First-principles data

L12 MnZn₃ in Pm3̄m, No. 221, neutral H in an interstitial position, 32-atom cell, Mn-rich growth conditions by vdW-DF-C09 (remark: not the ground state; doubtful: it includes the strain energy of another functional's geometry) -> defect formation energy 0.14 eV
Sn₂SeS₃ in P3̄m1, No. 164, two-dimensional (2D) nanosheet, number of layers: 3 by PBE+D3(BJ) -> mean distance to the nearest neighbour 2.612 Å, height between the outermost atoms 15.09 Å, mean spacing of the layers 5.908 Å
SiGe in P6₃/mmc, No. 194, neutral Ge vacancy, 32-atom cell, Ge-rich growth conditions by LDA (remark: doubtful: it includes the strain energy of another functional's geometry) -> defect formation energy 3.24 eV
rocksalt yttrium phosphide in Fm3̄m, No. 225, Ba substituting for Y, site fraction 1/16 by r²SCAN -> density of states within about 0.4 eV of the Fermi level 0.139 states/eV per atom
(001)-oriented cobalt surface in Fm3̄m, No. 225, 15.8 Å thick film by WC (remark: doubtful: it includes the strain energy of another functional's geometry) -> surface energy 2.90 J/m2; vs expt.: Co (Fm-3m): mean surface energy 2.282 J/m² (high temperature, near melting point)
(110)-oriented zincblende cadmium telluride surface in F4̄3m, No. 216, 7.0 Å thick film by HSE06@PBE -> calculated band gap 2.13 eV; vs expt.: bulk CdTe (F-43m): band gap 1.5 eV (bulk)
CdSnGe₂O₇ in C2, No. 5 by MACE-MPA-0 (machine-learned potential) -> volume 13.4 Å³/atom
LaPd₂Sb₂ in P4/nmm, No. 129 by r²SCAN -> volume 23.0 Å³/atom
Mo₂S₂SeTe in P3m1, No. 156, Al substituting for Mo (site 4 of 4), site fraction 1/12 by r²SCAN+rVV10 -> substitution energy 2.34 eV
Si₃CGe₂ in P3m1, No. 156 by r²SCAN -> density of states within about 0.4 eV of the Fermi level 0.112 states/eV per atom
layered hexagonal AlN in P63/mmc, (0001) surface, 6.3 Å film by HSE06@PBE -> electron affinity 1.93 eV; vs expt.: AlN (wurtzite, P63mc): electron affinity 1.9 eV (298 K)
MgZnO₂, thin (110)-oriented layer, ~8 Å slab cut parallel to {100} of the cubic parent structure, with Hg occupying the outermost Zn sites by PBEsol -> work function 3.46 eV